Computed values

We ran SevenNet-0 (machine-learned potential) on Ca2GaIO6 (R3) and found that its lowest optical phonon frequency at Γ (imaginary shown as negative) is 96.64 1/cm. We ran rSCAN on LaScRh (P4/nmm) and found that its average DOS within approximately ±0.2 eV of the Fermi level is 1.154 states/eV per atom. We ran PBEsol on Ba$_4$N$_2$HBr (R$\bar{3}$m, No. 166) (remark: doubtful) and found that its static k value is 87. We ran r²SCAN on delafossite AlCuO$_2$ (R$\bar{3}$m, No. 166) (-3% biaxial (11$\bar{2}$0) strain at constant perpendicular cell length) and found that its strain energy is 34.74 meV atom⁻¹ and its mean in-plane stress σ$_∥$ (positive = tensile) is -19.61 GPa. When SnCa$_2$S$_3$ (C2/c, No. 15) (constrained to the Sr$_2$SnS$_3$ lattice) is calculated with r²SCAN, the ω$_{max}$(Γ) of the simulation cell is 226.3 1/cm. When AuCs$_3$C$_4$N$_4$ (R3c, No. 161) is calculated with vdW-DF-C09, the formation energy per atom is -0.3 eV atom⁻¹. We ran PBEsol on CdSr$_2$O$_3$ (Imm2, No. 44) (ε$_{biax}$ = +0.8% in the (001) plane) (remark: without LO-TO splitting) and found that its maximum zone-center phonon frequency (no LO-TO splitting) is 470 1/cm. When LiRbGeF$_6$ (P312, No. 149) is calculated with HSE06, the calculated bandgap is 8.7 eV. We ran LDA on AlSiCN (P3m1, No. 156) (ε$_{biax}$ = +2.4% in the (0001) plane) and found that its strain energy is 19.05 meV atom⁻¹ and its mean in-plane stress σ$_∥$ (positive = tensile) is 11.95 GPa. When chalcopyrite Ga$_{0.5}$Al$_{0.5}$N (ε$_{biax}$ = -1.5% in the (001) plane) is calculated with PET-OMat-S (machine-learned potential), the volume is 11 Å³ per atom. When PbAg$_2$MgS$_4$ (P$\bar{4}$2m, No. 111) is calculated with r²SCAN, the mass density is 4.849 g cm⁻³, the average nearest-neighbor distance ⟨d$_{NN}$⟩ is 2.492 Å, the lattice parameter along the a axis is 5.750 Å, the unit-cell parameter c is 5.959 Å and the mean distance between the lead site and the 4 closest atoms is 2.549 Å. We ran Stillinger-Weber (force field) on ordered HgSe$_{0.2}$Te$_{0.8}$ (Imm2, No. 44) and found that its Hill shear modulus is 14.96 GPa, its VRH-averaged elastic modulus E is 40.29 GPa, its Poisson's ratio ν$_H$ in the Hill approximation is 0.347, its longitudinal sound velocity v$_l$ (polycrystalline) is 2.799 km/s, its v$_t$ (polycrystal) is 1.357 km/s and its Θ$_D$ (elastic) is 142.2 K.